Simulation summary

- GaAl2N3 (space group P-3m1), +2.4% biaxial strain in the (0001) plane, other dimensions held: DFT (PBE) mean distance to the nearest neighbour 2.098 Å, shortest distance from N to its first shell of neighbours 2.079 Å, longest distance from N to its first shell of neighbours 2.144 Å